Computed values

compound & space group & case & method & remark & result \\
\hline
am-InGaZnO4 & - & Ga atom (bonded to 5 O at 1.86 to 2.00 Å), defect-free, melt-quenched sample 5 & r²SCAN with semicore states & such values missed their lab check; a learned potential made the glass & quadrupole coupling C_Q of ⁷¹Ga 26.2 MHz \\
(101)-oriented α-cristobalite SiO2 with 4.9 single surface silanol groups per square nanometer & - & etch step (*O)SiF3 + H2(g) → *OH + SiHF3(g) (H2 breaking the last Si-O back bond; once the site has reacted with 2 HF), 1.63 nm² surface cell & r²SCAN+rVV10 & not checked against measurements & adsorption energy before reaction (negative if bound) -0.06 eV; reaction energy (from the separated reactants to the separated products) 1.21 eV; reaction energy (from the separated reactants to the adsorbed products, before desorption) 0.95 eV; desorption energy of the gaseous product 0.25 eV \\
cyclo[CCCH(O)CHCH](ads) + O(ads) → cyclo[CCCCH(O)CH](ads) + OH(ads) on Ru(10-15) & - & - & optB88-vdW//rev-vdW-DF2 & the same calculation in rev-vdW-DF2 missed its lab check & activation barrier from the separately adsorbed reactants 1.85 eV \\
o-hafnia & Pca2_1 & Ti-on-Hf substitution complexed with a F-on-O substitution, ground-state configuration in each charge state & HSE06 & the supercell may bias an open shell's anisotropy; not checked against measurements & lowest principal value of the elastic dipole (positive if it expands the crystal) (charge -1, Fermi level at the valence band top) 0.4 eV; middle principal value of the elastic dipole (positive if it expands the crystal) (charge -1, Fermi level at the valence band top) 3.9 eV; highest principal value of the elastic dipole (positive if it expands the crystal) (charge -1, Fermi level at the valence band top) 7.7 eV \\
the reaction MoO2I2* → MoOI2* + O* on Mo(110) precovered with 23.2 B per nm² & - & 1.12 nm² cell & RPBE//rev-vdW-DF2 & the path may rise further; only an estimate, as no saddle converged & activation barrier from the adsorbed reactant 0.41 eV; energy of the transition state relative to the gas-phase reactant -0.03 eV \\
amorphous indium gallium zinc oxide with an atomic ratio of In:Ga:Zn = 2:1:1 & - & O atom (bonded to 2 Ga and 2 Zn; 3.26 Å from the defect) at interstitial H (charge -1; as a hydroxyl; nearest metals Zn at 2.4 Å, Zn at 2.5 Å, In at 2.6 Å, In at 2.8 Å and In at 3.0 Å) & HSE06 on r²SCAN geometries & such values missed their lab check; a learned potential made the glass; metals trap two of the electrons, and in HSE06 such forms are almost never as stable as charge +1 & quadrupole coupling C_Q of ¹⁷O 2.07 MHz \\
hydroxylated β-Ga2O3(010), with 5.8 terminal OH and 5.8 bridging OH per nm² & - & surface Ga atom (bonded to 4 O, and to S of the adsorbate; 1.9 Å below the adsorbate-free surface's top heavy atom) beside the adsorbed product of the step OH* + EtSH → SEt* + H2O, coverage 0.73 per nm² & r²SCAN ΔSCF on r²SCAN+rVV10 geometries & its lab check passed, but had no case like this; its calibration, in a metal, may not carry over; the product may have lower forms & core-level Ga 2p3/2 binding energy (from the vacuum level of the adsorbate-free surface, calibrated to one measured line) 1122.51 eV \\
reaction GeF3(NH2)(g) → GeF3(g) + NH2(g) & - & - & CCSD(T)//ωB97X-D3(BJ) & not checked against measurements & bond dissociation energy at 0 K 3.99 eV \\
monoclinic (P21/c) ZrO2 with Ni on 9.38% of the cation sites and compensating vacancies on 4.69% of the O sites & - & stress-free, one quasi-random Zr29Ni3O61 cell & r²SCAN+rVV10 & - & monoclinic angle 99.3 degrees; volume per cation site 34.82 Å³; net spin moment of the cell (from a start with parallel spins) 6 μB \\
orthorhombic Rh2Si & Pnma & migration of a lattice Rh atom into a neighboring V_Rh site, 2.8 Å hop, Δr = (-0.37, 0, 0.27) in fractional coordinates, Rh 4c site (NN Si, 2.47 Å) → Rh 4c site (NN Si, 2.39 Å) & RPBE & not checked against measurements & energy barrier 1.20 eV; energy barrier of the reverse jump 1.22 eV \\
wurtzite-structure ZnO with an overall cation-site Mg fraction of 50% and the dopants placed only in every other basal plane & - & unstressed, Zn24Mg24O48 simulation cell, collective (uniform) polarization switching through a layered hexagonal intermediate structure & LDA & the same calculation in r2SCAN+rVV10 missed its lab check; real films switch at far lower fields & intrinsic coercive field from the path's steepest slope (forward) 9.6 MV/cm; intrinsic coercive field from the path's steepest slope (backward) 9.6 MV/cm \\
Si(100)-(2×1), with one F on each dimer atom & - & etch step (*Si)2(*SiF)SnF + HF(g) → (*Si)2SnF2 + *SiHF (HF breaking the Sn-Si dimer bond; Sn in place of the reacting Si atom), 1.18 nm² cell & HSE06-D3(BJ)//r²SCAN+rVV10 with a ωB97M-V cluster correction & r2SCAN+rVV10 missed its lab check on barriers & activation barrier (from the adsorbed state) 1.33 eV; transition-state energy (relative to the separated reactants) 1.02 eV; reverse barrier 1.59 eV \\